Calculated properties

According to PBEsol, SnPbSi4Ge6 in C2 has a polycrystalline transverse sound velocity of 2.958 km/s and a Debye temperature from elastic constants of 339.2 K.